Compound & Symmetry & Case & Functional & Remark & Result & observed \\
\hline
Al$_{5}$Sn & No. 65 & - & DFT (PBEsol) & - & density of states within about 0.2 eV of the Fermi level 0.411 states/eV per atom & - \\
Ti2VAu & P42/mmc & - & HSE06 hybrid DFT & - & density of states within about 0.2 eV of the Fermi level 0.555 states/eV per atom & - \\
corundum V2O3 & R-3c & -3% biaxial strain in the (10-10) plane & r2SCAN meta-GGA & - & density of states within about 0.2 eV of the Fermi level 0.365 states/eV per atom; spin polarisation near the Fermi level 100 %; largest spin moment on one atom 1.628 μB & unstrained V2O3 (R-3c): ordered moment 1.2 μB (for V) \\
hexagonal WC & - & +4.5% shear strain between [0001] and [11-20] & r2SCAN meta-GGA & - & density of states within about 0.2 eV of the Fermi level 0.137 states/eV per atom; energy relative to the unstrained cell 20.75 meV/atom; shear stress 14.10 GPa & - \\
Ti$_{2}$RuAl$_{5}$ & No. 65 & - & MS2 & - & density of states within about 0.2 eV of the Fermi level 0.626 states/eV per atom & - \\
Ca$_{2}$IrInN & No. 123 & - & mBEEF & - & density of states within about 0.2 eV of the Fermi level 0.478 states/eV per atom & - \\
La$_{2}$CaNi$_{2}$ & No. 65 & - & r2SCAN meta-GGA & - & density of states within about 0.2 eV of the Fermi level 0.853 states/eV per atom; Drude plasma energy (mean over directions) 3.736 eV; resistivity times mean free path, ρλ (mean over directions) 15.05 10⁻¹⁶ Ω m² & - \\
Cd$_{3}$Au$_{2}$Zn & No. 123 & - & BLYP & doubtful: it relaxed to a cell whose proportions differ from the given one's by over 8% & density of states within about 0.2 eV of the Fermi level 0.378 states/eV per atom & - \\
NbWS$_{3}$Te & No. 156 & - & HSE06+D3(BJ) & - & density of states within about 0.2 eV of the Fermi level 0.358 states/eV per atom; shear modulus (Hill average) 44.82 GPa; Young's modulus (Hill average) 111.1 GPa; elastic constant C11 220.4 GPa; elastic constant C12 49.30 GPa; elastic constant C13 13.72 GPa & - \\
In$_{3}$B$_{2}$As$_{4}$Sb & No. 160 & on the lattice of Ga3B2As4Sb & DFT (PBEsol) & - & density of states within about 0.2 eV of the Fermi level 0.171 states/eV per atom & - \\
Rb2HgF6 & Fm-3m & - & DFT (PBEsol) & doubtful: a missing or small moment may come from starting with too little spin, or none & density of states within about 0.2 eV of the Fermi level 0.991 states/eV per atom & - \\
BaPtGa & No. 194 & on the lattice of SrPtGa & DFT (PBEsol) & - & density of states within about 0.2 eV of the Fermi level 0.601 states/eV per atom; Drude plasma energy (mean over directions) 4.921 eV; Drude plasma energy (in the basal plane) 5.170 eV; Drude plasma energy (along c) 4.381 eV; resistivity times mean free path, ρλ (mean over directions) 13.04 10⁻¹⁶ Ω m²; resistivity times mean free path, ρλ (in the basal plane) 13.00 10⁻¹⁶ Ω m² & - \\
BaCaMg & I4mm & +2% biaxial strain in the (110) plane & HSE06 hybrid DFT & - & density of states within about 0.2 eV of the Fermi level 1.014 states/eV per atom; mean Fermi velocity 3.144 10⁵ m/s; energy relative to the unstrained cell 3.631 meV/atom; mean in-plane stress, positive in tension 0.648 GPa & - \\
Zr$_{2}$VC$_{3}$ & No. 164 & on the lattice of Ta2VC3 & r2SCAN meta-GGA & - & density of states within about 0.2 eV of the Fermi level 0.354 states/eV per atom; Drude plasma energy (mean over directions) 4.109 eV; Drude plasma energy (in the basal plane) 3.798 eV; Drude plasma energy (along c) 4.668 eV; resistivity times mean free path, ρλ (mean over directions) 12.98 10⁻¹⁶ Ω m²; resistivity times mean free path, ρλ (in the basal plane) 15.27 10⁻¹⁶ Ω m² & - \\
YV$_{2}$Al$_{4}$ & No. 139 & on the lattice of YNb2Al4 & HSE12s & - & density of states within about 0.2 eV of the Fermi level 0.475 states/eV per atom & - \\
BaNi$_{2}$Si & No. 166 & - & DFT (PBEsol) & - & density of states within about 0.2 eV of the Fermi level 0.738 states/eV per atom; mean Fermi velocity 4.071 10⁵ m/s; shear modulus (Hill average) 28.72 GPa; Young's modulus (Hill average) 76.72 GPa; elastic constant C11 161.7 GPa; elastic constant C12 61.09 GPa & - \\
HfScCu & No. 107 & - & r2SCAN meta-GGA & - & density of states within about 0.2 eV of the Fermi level 1.330 states/eV per atom; mean Fermi velocity 2.284 10⁵ m/s; Drude plasma energy (mean over directions) 3.527 eV; Drude plasma energy (in the basal plane) 3.932 eV; Drude plasma energy (along c) 2.529 eV; resistivity times mean free path, ρλ (mean over directions) 10.25 10⁻¹⁶ Ω m² & - \\
MoCu$_{2}$Al & No. 99 & - & LDA (VWN) & - & density of states within about 0.2 eV of the Fermi level 0.398 states/eV per atom; mean Fermi velocity 5.215 10⁵ m/s & - \\
RhPd & No. 123 & - & DFT (PBEsol) & - & density of states within about 0.2 eV of the Fermi level 1.740 states/eV per atom; mean Fermi velocity 3.475 10⁵ m/s; Drude plasma energy (mean over directions) 7.827 eV; Drude plasma energy (in the basal plane) 7.798 eV; Drude plasma energy (along c) 7.886 eV; resistivity times mean free path, ρλ (mean over directions) 3.970 10⁻¹⁶ Ω m² & - \\
zinc-blende SnGe & - & at 1.5 GPa & DFT (PBEsol) & - & density of states within about 0.2 eV of the Fermi level 0.036 states/eV per atom & - \\
NbV$_{3}$CN$_{3}$ & No. 156 & on the lattice of NbW3CN3 & HSE06 hybrid DFT & doubtful: the average over energy may be far from the value at the Fermi level itself, and can even change the other way & density of states within about 0.2 eV of the Fermi level 0.335 states/eV per atom & - \\
VSe & P63/mmc & +2% uniaxial strain along [0001] & BLYP & not the ground state & density of states within about 0.2 eV of the Fermi level 0.587 states/eV per atom; mean Fermi velocity 1.888 10⁵ m/s; spin polarisation near the Fermi level 66.62 %; largest spin moment on one atom 2.813 μB; energy relative to the unstrained cell 1.136 meV/atom; uniaxial stress, positive in tension 1.453 GPa & - \\
Zr$_{3}$SSe$_{3}$Te$_{2}$ & No. 156 & - & BEEF-vdW & - & density of states within about 0.2 eV of the Fermi level 0.260 states/eV per atom & - \\
hexagonal InNb4SiC2 & P-6m2 & - & HSE06 hybrid DFT & - & density of states within about 0.2 eV of the Fermi level 0.339 states/eV per atom & - \\
Ti$_{3}$Zn$_{2}$Al & No. 123 & - & PBEsol+SOC & - & density of states within about 0.2 eV of the Fermi level 1.009 states/eV per atom & - \\
Mo2TaNbC4 & Pmm2 & - & r2SCAN meta-GGA & - & density of states within about 0.2 eV of the Fermi level 0.438 states/eV per atom & - \\
Ta$_{5}$Pt & No. 12 & -0.75% biaxial strain in the (100) plane & HSE06 hybrid DFT & - & density of states within about 0.2 eV of the Fermi level 0.484 states/eV per atom; energy relative to the unstrained cell 1.977 meV/atom; mean in-plane stress, positive in tension -2.442 GPa & - \\
Pd3CuSn2 & P4/mmm & - & HSE12s & - & density of states within about 0.2 eV of the Fermi level 0.352 states/eV per atom & - \\
Ti4AlN2S & P-6m2 & - & WC & - & density of states within about 0.2 eV of the Fermi level 0.506 states/eV per atom & - \\
anti-CdI2-type Ti$_{2}$O & - & -1% uniaxial strain along [1-100] & DFT (PBEsol) & - & density of states within about 0.2 eV of the Fermi level 0.363 states/eV per atom; mean Fermi velocity 3.719 10⁵ m/s; energy relative to the unstrained cell 1.043 meV/atom; uniaxial stress, positive in tension -2.791 GPa & - \\
TiPtSTe$_{3}$ & No. 6 & - & rVV10 & - & density of states within about 0.2 eV of the Fermi level 0.221 states/eV per atom; shear modulus (Hill average) 17.23 GPa; Young's modulus (Hill average) 44.59 GPa; Poisson's ratio (Hill average) 0.294 & - \\
Hf$_{3}$TiRh$_{2}$ & No. 99 & - & r2SCAN meta-GGA & - & density of states within about 0.2 eV of the Fermi level 0.657 states/eV per atom & - \\